DFT results

LAK run on rock-salt zirconium(III) nitride (remark: doubtful: it includes the strain energy of another functional's geometry) finished: energy relative to the NiAs type structure = -331.5 meV/atom
WC run on cubic gallium monoarsenide (remark: doubtful: it includes the strain energy of another functional's geometry) finished: energy relative to the NiAs type structure = -274.5 meV/atom
WC run on titanium(II) telluride (space group Fm-3m, cubic) (remark: not the ground state; doubtful: it includes the strain energy of another functional's geometry) finished: energy relative to the NiAs type structure = 311.6 meV/atom
rSCAN run on molybdenum mononitride (space group I4/mmm, tetragonal) (remark: doubtful: it includes the strain energy of another functional's geometry) finished: energy relative to the NiAs type structure = 236.9 meV/atom